## Gd2Pd3PtSn2 (P3m1)
DFT-r2SCAN results
ρ × λ (worst axis): 23.3 ×10⁻¹⁶ Ω m²
spin polarization of the current: -15 %

## Y6CAs2 (P21/c, No. 14)
DFT-r2SCAN results
ρ × λ (worst axis): 80.1 ×10⁻¹⁶ Ω m²
spin polarization of the current: 52 %

## Cu4Mg8Y (I4/mmm, No. 139)
DFT-r2SCAN results
ρ × λ (worst axis): 15.1 ×10⁻¹⁶ Ω m²

## Ti2Se3 (R-3c, No. 167)
DFT-r2SCAN results
ρ × λ (worst axis): 218 ×10⁻¹⁶ Ω m²
spin polarization of the current: 100 %

## VMn3Li3S8 (R-3m, No. 166)
DFT-r2SCAN results
ρ × λ (worst axis): 116 ×10⁻¹⁶ Ω m²
spin polarization of the current: 100 %

## RuFeTiHf (P4mm, No. 99)
DFT-r2SCAN results
ρ × λ (worst axis): 29.2 ×10⁻¹⁶ Ω m²

## Zn5Ag3Sr2 (P-4m2, No. 115)
DFT-r2SCAN results
ρ × λ (worst axis): 24.1 ×10⁻¹⁶ Ω m²

## BiTi8Sb2 (C2/m, No. 12)
DFT-r2SCAN results
ρ × λ (worst axis): 77.4 ×10⁻¹⁶ Ω m²